Computed values

When Mn$_2$Fe$_3$In$_3$ in Immm, #71 is calculated with DFT (r2SCAN), the enthalpy of formation is 0.1 eV/atom.
When Zr4Ta2C5 in C2/m is calculated with DFT (r2SCAN), the rigidity modulus is 158 GPa and the elastic modulus (E) is 382 GPa.
When the (0001) surface of Zr2AsTe in R3m is calculated with DFT (r2SCAN), the E$_{surf}$ is 0.8 J/m2.
We ran r²SCAN+rVV10 on DyHCl2 in P63/mmc and found that its rigidity modulus is 21 GPa and its elastic modulus (E) is 51 GPa.